First-principles data

the gas-phase reaction Sn(OiPr)4 + HF → SnF(OiPr)3 + iPrOH
functional: ωB97M(2)//PBE0-D3(BJ)
remark: not checked against measurements
enthalpy of reaction at 298 K: -24.4 kJ/mol

gas-phase reaction Mg(OMe)2 + NH3 → Mg(NH2)(OMe) + MeOH
functional: CCSD(T)//PBE0-D3(BJ)
remark: not checked against measurements
enthalpy of reaction at 298 K: 59.7 kJ/mol

the gas-phase reaction Sc(N(CH3)2)3 → Sc(CH3NCH2)(N(CH3)2) + HN(CH3)2
functional: ωB97M-V//PBE0-D3(BJ)
remark: not checked against measurements
enthalpy of reaction at 298 K: 245.0 kJ/mol

gas-phase reaction between MoO2I2 and SiCl3 yielding MoO2I and SiCl3I by abstraction
functional: r2SCAN-D4//ωB97X-D3(BJ)
remark: the same calculation in ωB97M-V missed its lab check on transition metals' reaction enthalpies
ΔH_rxn at 298 K: 6.1 kJ/mol

gas-phase reaction Nb(NtBu)(NEt2)3 + NH3 → Nb(NtBu)(NH2)(NEt2)2 + HNEt2
functional: r2SCAN-D4//PBE0-D3(BJ)
remark: not checked against measurements
enthalpy of reaction at 298 K: 6.7 kJ/mol

the gas-phase ligand exchange Ru(C2H5)Cp(CO)2 + AlCl3 → Ru(C2H5)Cl(CO)2 + AlCpCl2
functional: PW6B95-D3(BJ)//ωB97X-D3(BJ)
remark: not checked against measurements
ΔH_rxn at 298 K: 137.5 kJ/mol

the gas-phase reaction cyclo[CH(SiCl3)CHCHCHCH] → Cp + SiCl3
functional: ωB97M-V//PBE0-D3(BJ)
remark: not checked against measurements
enthalpy of reaction at 298 K: 320.4 kJ/mol

gas-phase addition reaction of RuO4 with HCHO giving RuO2(HCOO)(OH)
functional: CCSD(T)//ωB97X-D3(BJ)
remark: not checked against measurements
ΔH_rxn at 298 K: -232.2 kJ/mol

gas-phase reaction MoOCl4 + SiH4 → Mo(O)HCl3 + SiH3Cl
functional: r2SCAN-D4//PBE0-D3(BJ)
remark: not checked against measurements
enthalpy of reaction at 298 K: -14.1 kJ/mol

the gas-phase ligand exchange HfI4 + SiH3N(CH3)2 → Hf(N(CH3)2)I3 + SiH3I
functional: CCSD(T)//ωB97X-D3(BJ)
remark: not checked against measurements
ΔH_rxn at 298 K: 11.6 kJ/mol

the gas-phase reaction Ni(dmap)2 → Ni(dmap) + dmap, dmap: 1-dimethylamino-2-propoxide
functional: optB88-vdW//PBE0-D3(BJ)
remark: not checked against measurements; a ground state's spin is unsure
enthalpy of reaction at 298 K: 415.3 kJ/mol

gas-phase abstraction Ru(EtCp)(dmpd) + OH → Ru(cyclo[C(CH2CH2)CHCHCHCH])(dmpd) + H2O, dmpd: 2,4-dimethylpentadienyl
functional: r2SCAN-D4//ωB97X-D3(BJ)
remark: the same calculation in ωB97M-V missed its lab check on transition metals' reaction enthalpies
ΔH_rxn at 298 K: -24.4 kJ/mol

gas-phase reaction MoOCl2 → MoCl2 + O
functional: CCSD(T)//PBE0-D3(BJ)
remark: not checked against measurements
enthalpy of reaction at 298 K: 651.7 kJ/mol

reaction MoF6(g) + SiH4(g) → Mo(SiH3)F5(g) + HF(g)
functional: CCSD(T)//ωB97X-D3(BJ)
remark: not checked against measurements
ΔH_rxn at 298 K: 66.8 kJ/mol

gas-phase reaction CH3CHCHCCH → CH3CCCCH + H2
functional: PBE0-D3(BJ)
remark: not checked against measurements
enthalpy of reaction at 298 K: 175.6 kJ/mol
entropy change on reaction at a temperature of 298 K and a pressure of 1 bar: 113 J/(mol K)

the gas-phase reaction Zr(N(CH3)2)4 → ZrH(N(CH3)2)3 + CH3NCH2
functional: PBE0-D3(BJ)
remark: not checked against measurements
enthalpy of reaction at 298 K: 198.3 kJ/mol
entropy change on reaction at a temperature of 298 K and a pressure of 1 bar: 150 J/(mol K)

gas-phase reaction Al(N(CH3)2)I2 → AlI2 + N(CH3)2
functional: rev-vdW-DF2//PBE0-D3(BJ)
remark: not checked against measurements
enthalpy of reaction at 298 K: 344.9 kJ/mol

gas-phase reaction Ti(C5Me5)(OMe)3 → Ti(C5Me5)H(OMe)2 + HCHO
functional: r2SCAN-D4//PBE0-D3(BJ)
remark: not checked against measurements
enthalpy of reaction at 298 K: 230.3 kJ/mol

gas-phase reaction CH2C(NH2)NH2 → CH2CNH + NH3
functional: r2SCAN-D4//PBE0-D3(BJ)
remark: not checked against measurements
enthalpy of reaction at 298 K: 95.7 kJ/mol

gas-phase reaction RuCp(allyl)(CO) + NH3 → Ru(allyl)(NH2)(CO) + CpH
functional: ωB97M-V//PBE0-D3(BJ)
remark: not checked against measurements
enthalpy of reaction at 298 K: 230.0 kJ/mol
G(products) − G(reactants) at 298 K and 1 bar: 218 kJ/mol
G(products) − G(reactants) at 500 K and 1 bar: 209 kJ/mol
G(products) − G(reactants) at 700 K and 1 bar: 200 kJ/mol

gas-phase oxidative addition Ir(EtCp) + NH3 → IrH(EtCp)(NH2)
functional: r2SCAN-D4//ωB97X-D3(BJ)
remark: the same calculation in ωB97M-V missed its lab check on transition metals' reaction enthalpies; strong spin-orbit coupling is left out
ΔH_rxn at 298 K: -306.1 kJ/mol

CuI + H2 → CuH2I (gas phase, oxidative addition)
functional: r2SCAN-D4//ωB97X-D3(BJ)
remark: the same calculation in ωB97M-V missed its lab check on transition metals' reaction enthalpies; a species has a lower, rearranged form; the path may end in a higher isomer of the product; a species is a high-lying triplet, not what would really form
ΔH_rxn at 298 K: 182.5 kJ/mol

gas-phase reaction GeH3(OiPr) → GeH4 + Me2CO
functional: CCSD(T)//PBE0-D3(BJ)
remark: not checked against measurements
enthalpy of reaction at 298 K: 67.2 kJ/mol

gas-phase reaction Ta(OEt)5 + NH3 → Ta(NH2)(OEt)4 + EtOH
functional: ωB97M-V//PBE0-D3(BJ)
remark: not checked against measurements
enthalpy of reaction at 298 K: 49.7 kJ/mol
G(products) − G(reactants) at 298 K and 1 bar: 41 kJ/mol
G(products) − G(reactants) at 500 K and 1 bar: 33 kJ/mol
G(products) − G(reactants) at 700 K and 1 bar: 24 kJ/mol

gas-phase reaction AlH(N(CH3)2)2 → Al(N(CH3)2)2 + H
functional: optB88-vdW//PBE0-D3(BJ)
remark: not checked against measurements
enthalpy of reaction at 298 K: 354.9 kJ/mol

IrH(CO)3 + H2O → IrH2(OH)(CO)3 (gas phase, oxidative addition)
functional: r2SCAN-D4//ωB97X-D3(BJ)
remark: the same calculation in ωB97M-V missed its lab check on transition metals' reaction enthalpies
ΔH_rxn at 298 K: 3.2 kJ/mol

the gas-phase reaction Al(iPr-amd)Cl2 → AlHCl2 + CH3CH(CH3)NC(CH3)NC(CH3)CH3, iPr-amd: N,N'-diisopropylacetamidinate
functional: optB88-vdW//PBE0-D3(BJ)
remark: not checked against measurements
enthalpy of reaction at 298 K: 290.1 kJ/mol

gas-phase reaction BCl2(NEt2) → BCl2(NHEt) + C2H4
functional: ωB97M(2)//PBE0-D3(BJ)
remark: not checked against measurements
enthalpy of reaction at 298 K: 82.2 kJ/mol

gas-phase reaction In(NiPr2)3 → InH(NiPr2)2 + iPrN=CMe2
functional: ωB97M(2)//PBE0-D3(BJ)
remark: not checked against measurements
enthalpy of reaction at 298 K: 66.5 kJ/mol

gas-phase reaction MoOI2 → MoOI + I
functional: r2SCAN+rVV10//PBE0-D3(BJ)
remark: not checked against measurements
enthalpy of reaction at 298 K: 306.7 kJ/mol

the gas-phase reaction Si(CH3)3(N(CH3)2) + Si(CH3)(OSiH3)3 → Si(CH3)4 + Si(OSiH3)3(N(CH3)2), second reactant: a molecular model of a methyl; surface modeled: a low-k organosilicate
functional: r2SCAN-D4//ωB97X-D3(BJ)
remark: not checked against measurements
ΔH_rxn at 298 K: -9.0 kJ/mol

the gas-phase reaction Al(CH2CHCH2)I2 → AlHI2 + CH2CCH2
functional: PBE0-D3(BJ)
remark: not checked against measurements
enthalpy of reaction at 298 K: 182.5 kJ/mol
entropy change on reaction at a temperature of 298 K and a pressure of 1 bar: 152 J/(mol K)